We ran anisotropic Eliashberg theory in r2SCAN on B1 indium(III) phosphide (spin-orbit: if heavy) and found that its anisotropic Eliashberg T_c (r2SCAN, with any spin-orbit correction) is 14.0 K. When YCaAs2 [R-3m, no. 166] (spin-orbit: if heavy) is calculated with anisotropic Eliashberg theory in r2SCAN, the anisotropic Eliashberg T_c (r2SCAN, with any spin-orbit correction) is 0.0 K.